Calculated properties

zirconium indium nitride (ZrInN₂) (P4/mmm), 1 + 1 superlattice / PBEsol / theoretical bandgap 0.00 eV
MgGeN₂ (magnesium germanium nitride) (R3m), -1.5% biaxial strain in the (0001) plane / PET-MAD-S 1.6 (machine-learned potential) / strain energy per atom 5.647 meV/atom / average in-plane stress (tensile positive) -5.274 GPa